| crystal | case | functional | remark | result |
|---|---|---|---|---|
| aqueous-phase reaction CdF2(H2O)4 → CdF2(OH)(H2O)⁻ + 2 H2O + H⁺ | - | ωB97M-V/C-PCM//B3LYP-D4 with no outer waters and a literature proton hydration energy | the same calculation in ωB97M-V/SMD missed its lab check | acid dissociation constant (pKa) at 25 °C 10.8 |
| aqueous-phase ligand exchange between [Ge(OH)4] and C4H6O6 yielding [Ge(C4H4O6)(OH)2(H2O)] + H2O | ligand, in any protonation state: L-tartrate | r2SCAN-D4/SMD//B3LYP-D4 with no outer waters | not checked against measurements, and ωB97M-V/SMD's mean absolute error on binding constants is 8.1 log units | log K_eq at 25 °C 0.1 |